- Cd2Sn6TeSe7 (space group I4/mmm), fixed Sn6Ge2TeSe7 cell: PBEsol density of states within about 0.4 eV of the Fermi level 0.183 states/eV per atom
- SnSc6Te4S (space group C2/m): optB88-vdW density of states within about 0.4 eV of the Fermi level 0.576 states/eV per atom
- TaSr6O8 (space group Fm-3m): WC density of states within about 0.4 eV of the Fermi level 0.304 states/eV per atom
- C2H10N2Te5 (space group P2_12_12): vdW-DF2 density of states within about 0.4 eV of the Fermi level 0.151 states/eV per atom
- GaZnRu2Cr (space group Pmmn): BEEF-vdW density of states within about 0.4 eV of the Fermi level 0.542 states/eV per atom, spin polarisation near the Fermi level 49.48 %, largest spin moment on one atom 1.357 μB
- CrCa2P3 (space group P-1), biaxially strained by -3% in the (001) plane: HSE06 density of states within about 0.4 eV of the Fermi level 0.188 states/eV per atom, energy relative to the unstrained cell 10.68 meV/atom, mean in-plane stress, positive in tension -2.874 GPa
- CuAsTe (space group Pbcn), fixed CuAsSe cell: r2SCAN density of states within about 0.4 eV of the Fermi level 0.221 states/eV per atom
- Fe2Rh5Si (space group Pbam): r2SCAN density of states within about 0.4 eV of the Fermi level 0.505 states/eV per atom, spin polarisation near the Fermi level 10.65 %, shear modulus (Hill average) 105.0 GPa, Young's modulus (Hill average) 274.3 GPa, largest spin moment on one atom 3.448 μB, Poisson's ratio (Hill average) 0.306
- NiIr3Si2 (space group P-4m2): HSE06 density of states within about 0.4 eV of the Fermi level 0.374 states/eV per atom
- VMoCr2N4 (space group P3m1), P3m1-ordered, unlike-pair fraction 4%: PBEsol density of states within about 0.4 eV of the Fermi level 0.551 states/eV per atom, energy relative to the P-6m2 order with 18% unlike pairs 9.727 meV/atom
- PbInPt10 (space group Pmmm): r²SCAN+rVV10 density of states within about 0.4 eV of the Fermi level 0.790 states/eV per atom
- VSnNb2S8 (space group Pmm2): rVV10 density of states within about 0.4 eV of the Fermi level 0.468 states/eV per atom, largest spin moment on one atom 1.054 μB
- HfZr4Se5Te5 (space group P3m1): rev-vdW-DF2 density of states within about 0.4 eV of the Fermi level 0.289 states/eV per atom
- FeWB2 (space group Pnma): mBEEF density of states within about 0.4 eV of the Fermi level 0.420 states/eV per atom
- MnCoFe (space group Pnma): PBEsol density of states within about 0.4 eV of the Fermi level 1.220 states/eV per atom, shear modulus (Hill average) 188.8 GPa, Young's modulus (Hill average) 472.1 GPa, Poisson's ratio (Hill average) 0.250, longitudinal speed of sound in a polycrystal 7.747 km/s, transverse speed of sound in a polycrystal 4.471 km/s
- MoP2 (space group Pa-3): HSE06 density of states within about 0.4 eV of the Fermi level 0.510 states/eV per atom, spin polarisation near the Fermi level 39.08 %, largest spin moment on one atom 2.079 μB, energy relative to the C2/m structure 700.2 meV/atom
- LuBaP2O8 (space group P-3m1), biaxially strained by -1% in the (0001) plane: HSE06 density of states within about 0.4 eV of the Fermi level 0.649 states/eV per atom, energy relative to the unstrained cell 1.305 meV/atom, mean in-plane stress, positive in tension -1.417 GPa
- LaSrO4 (space group C2/m), C2/m-ordered, unlike-pair fraction 64%: N12 density of states within about 0.4 eV of the Fermi level 1.026 states/eV per atom
- Sn4Ni2Ru5 (space group P3m1): r2SCAN density of states within about 0.4 eV of the Fermi level 0.652 states/eV per atom, spin polarisation near the Fermi level -3.82 %, largest spin moment on one atom 1.656 μB
- Al3PtIrMo3 (space group R3): mBEEF density of states within about 0.4 eV of the Fermi level 0.785 states/eV per atom
- SnCu2Te3 (space group Cc), -2% uniaxial deformation along [001]: r2SCAN density of states within about 0.4 eV of the Fermi level 0.183 states/eV per atom, energy relative to the unstrained cell 2.332 meV/atom, uniaxial stress, positive in tension -1.225 GPa
- NbMo3Se6Te2 (space group P3m1): vdW-DF-cx density of states within about 0.4 eV of the Fermi level 0.279 states/eV per atom
- Al2Cu6CoRu3 (space group Cm), +4.5% [010] uniaxial strain, lateral dimensions fixed: HSE06 density of states within about 0.4 eV of the Fermi level 0.351 states/eV per atom, spin polarisation near the Fermi level -20.16 %, largest spin moment on one atom 2.260 μB
- Re2WNbTe8 (space group Pmm2): LDA density of states within about 0.4 eV of the Fermi level 0.508 states/eV per atom